| Compound | System | Theory | Remark | Electric quadrupole coupling constant C_Q of the ²H nucleus [MHz] | Asymmetry ηQ of the quadrupole coupling tensor |
|---|---|---|---|---|---|
| amorphous oxide of In and Ga in the atomic ratio 2:1 | H atom (of a hydroxyl; nearest O at 1.014 and 1.52 Å; its O has Ga at 1.86 Å (which has 5 O), Ga at 1.96 Å (6 O)) at an O vacancy holding two H (charge +2; as one H on metal and a hydroxyl; the missing O was bonded to 1 In and 2 Ga; nearest metals Ga at 1.8 Å, Ga at 2.0 Å, In at 2.6 Å, In at 3.3 Å and In at 3.3 Å) | LAK on r2SCAN geometries | such values missed their lab check, which had only other elements; a learned potential made the glass; includes a lasting rearrangement of the glass | 0.152 | 0.18 |
| amorphous oxide with a metal composition of In:Ga:Zn = 2:3:1 | H atom (neighbours Ga at 1.62 Å (which has 3 O), Ga at 2.16 Å (5 O); nearest O at 2.55 and 2.60 Å) at an O vacancy holding one H (charge +1; as H on metal; the missing O was bonded to 2 In and 2 Ga; nearest metals Ga at 1.9 Å, Ga at 2.2 Å, In at 2.4 Å, In at 2.4 Å and Zn at 3.5 Å) | HSE06 on r2SCAN geometries | such values missed their lab check, which had only other elements; a learned potential made the glass | 0.070 | 0.03 |
| amorphous Ga-Zn oxide (Ga:Zn = 2:1) | H atom (neighbours Ga at 1.59 Å (which has 4 O); nearest O at 2.40 and 2.53 Å) at interstitial H (charge -1; as H on metal; nearest metals Ga at 1.6 Å, Ga at 2.5 Å, Zn at 2.6 Å, Ga at 2.9 Å and Ga at 3.1 Å) | LAK on r2SCAN geometries | such values missed their lab check, which had only other elements; a learned potential made the glass; usually not the lowest form at this charge | 0.067 | 0.08 |
| amorphous oxide with a metal composition of In:Ga:Zn = 1:2:1 | H atom (neighbours Zn at 1.64 Å (which has 4 O), In at 2.00 Å (4 O); nearest O at 2.63 and 2.73 Å) at an O vacancy holding one H (charge -1; as H on metal; the missing O was bonded to 1 In, 1 Ga and 1 Zn; nearest metals Ga at 1.6 Å, Zn at 1.7 Å, In at 2.5 Å, Zn at 3.2 Å and Ga at 3.2 Å) | r2SCAN | such values missed their lab check, which had only other elements; a learned potential made the glass; metals trap two of the electrons, and in HSE06 such forms are almost never as stable as charge +1 | 0.047 | 0.61 |
| amorphous oxide with a metal composition of In:Ga:Zn = 3:2:1 | H atom (of a hydroxyl; nearest O at 0.994 and 1.68 Å; its O has Ga at 2.02 Å (which has 5 O), In at 2.17 Å (6 O), In at 2.21 Å (6 O)) at interstitial H (charge +1; as a hydroxyl; nearest metals Ga at 2.4 Å, Ga at 2.6 Å, Ga at 2.6 Å, In at 2.6 Å and In at 2.9 Å) | LAK on r2SCAN geometries | such values missed their lab check, which had only other elements; a learned potential made the glass | 0.199 | 0.06 |
| amorphous oxide of In and Zn in the atomic ratio 1:5 | H atom (of a hydroxyl; nearest O at 0.967 and 2.48 Å; its O has Zn at 1.99 Å (which has 5 O), Zn at 2.03 Å (4 O), Zn at 2.15 Å (5 O)) at interstitial H (charge +1; as a hydroxyl; nearest metals Zn at 2.2 Å, Zn at 2.3 Å, Zn at 2.5 Å, Zn at 2.8 Å and Zn at 2.9 Å) | r2SCAN | such values missed their lab check, which had only other elements; a learned potential made the glass | 0.306 | 0.02 |
| amorphous oxide of Ga and Zn in the atomic ratio 1:1 | H atom (of a hydroxyl; nearest O at 0.970 and 2.19 Å; its O has Zn at 1.89 Å (which has 4 O), Zn at 1.98 Å (4 O)) at interstitial H (charge -1; as a hydroxyl; nearest metals Zn at 2.4 Å, Zn at 2.4 Å, Zn at 2.6 Å, Zn at 2.7 Å and Zn at 3.2 Å) | HSE06 on r2SCAN geometries | such values missed their lab check, which had only other elements; a learned potential made the glass; metals trap two of the electrons; includes a lasting rearrangement of the glass | 0.288 | 0.04 |